DFT results

## rhombohedral LaGaO3 in R-3c, Nd substituting for La, 25% Nd
HSE results
remark: doubtful
calculated widest gap in the density of states around E_F: 5.168 eV
expt.: undoped LaGaO3 (orthorhombic perovskite, Pnma): band gap 4.4 eV

## CoNiAl3 in #44
MACE-MPA-0 (machine-learned potential) results
remark: without LO-TO splitting
highest Γ-point phonon frequency: 346 cm⁻¹